Computed values

According to r²SCAN, Hf5C3Sn2 in C2/m has a lattice constant a of 5.765 Å, a lattice constant b of 3.330 Å and a lattice constant c of 17.14 Å. At the r²SCAN level, vanadium replacing Nb in NbAu in #67 (on 1 of 16 sublattice sites) shows a density of states within about 0.4 eV of the Fermi level of 0.621 states/eV per atom. At the r²SCAN level, the (001) facet of LaPdGe₂ in #63 (t_film = 4.4 Å) shows a surface energy of 1.1 J/m2. At the r²SCAN level, Te replacing Sb (Te_Sb) (site 2 of 2) in Ba₃Sb₂O in #55 (on 1 of 16 sublattice sites) shows a lattice constant a of 12.65 Å, a lattice constant b of 12.76 Å, a lattice constant c of 5.101 Å, a mean distance from the doped site to its nearest neighbour of 3.241 Å and a change in volume per atom of 0.251 %.